Computed values

Compound; Space group; Case; Functional; Result
intermetallic MnCu₃Al₄; P4/mmm, no. 123; -; r2SCAN; "G-modulus 51.9 GPa; Young's modulus 137 GPa; Poisson's coefficient ν 0.32; crystal density 5.61 g/cm³; B 129 GPa; universal anisotropy index A^U 7.3"
La4AsS3; I4/mmm; -; r²SCAN+rVV10; heat of formation -2.32 eV atom⁻¹
AgNb(AsO₄)₂; P-3m1, no. 164; -; r²SCAN+SOC; "valence-band spin splitting 0.00 meV; α (VB spin splitting) 0.00 eV Å; CB spin splitting 0.00 meV; spin-splitting strength α in the conduction band 0.00 eV Å"
Mn₂TeI₈; C2/m, no. 12; -; r²SCAN+U+rVV10; "principal component of the electric field gradient at the manganese site -2.82 ×10²¹ V/m²; Mn quadrupolar asymmetry parameter η_Q 0.71; absolute value of the nuclear quadrupole coupling constant of manganese 22.5 MHz; highest nuclear quadrupole resonance frequency of manganese 6.25 MHz; principal component of the electric field gradient at the tellurium site 7.53 ×10²¹ V/m²; Te quadrupolar asymmetry parameter η_Q 0.01"
CsSb2; C2/m; 121Sb Mössbauer spectrum; r²SCAN+rVV10; average isomer shift relative to InSb -1.13 mm/s
KSbBr₂F₄; P4₂/m, no. 84; -; r2SCAN; "average QTAIM atomic volume of K 21.2 Å3; average QTAIM atomic volume of Sb 10.1 Å3; average QTAIM atomic volume of Br 40.7 Å3; average QTAIM atomic volume of F 17.4 Å3"
Ba₂CuMgNi₂F₁₄; P-1, no. 2; -; r²SCAN+U; "principal component of the electric field gradient at the magnesium site -0.93 ×10²¹ V/m²; Mg quadrupolar asymmetry parameter η_Q 0.47; absolute value of the nuclear quadrupole coupling constant of magnesium 4.47 MHz; highest nuclear quadrupole resonance frequency of magnesium 1.29 MHz"
intermetallic V₂RuGa; F-43m, no. 216; -; r2SCAN; "average net Bader charge per V atom 0.77 e; average net Bader charge per Ru atom -1.35 e; average net Bader charge per Ga atom -0.20 e"